compound & symmetry & system & method & calculated band gap [eV] & expt. \\
\hline
2H-SiC & P63mc & started as wurtzite & DFT (r2SCAN) & 2.7 & band gap = 3.2 eV (2H) \\
Ga₇P₃Sb₄ & Imm2 & - & DFT (r2SCAN) & 0.3 & - \\
cuprite-type silver oxide & - & - & HSE03 & 1.1 & band gap = 1.2 eV (300 K) \\
HfSnSi₂O₈ & I-4m2 & - & HSE06@PBE & 4.4 & - \\